First-principles data

rhombohedral InPt3Sn (space group R-3m, No. 166); DFT (r2SCAN); bulk modulus: 150 GPa
Ag2F(01-11)/SnO2(100) junction; r²SCAN+rVV10 (remark: this method failed a lab check: work of separation); work of separation: 1.06 J/m²